Computed values

Formula, Symmetry, System, Theory, Remark, Electron effective mass m* [m₀]
MoWSe2Te2, P3m1, +2.25% shear strain between [11-20] and [0001], PBE+D3(BJ), doubtful: the differences between the cells may be largely numerical noise or rounding, 0.47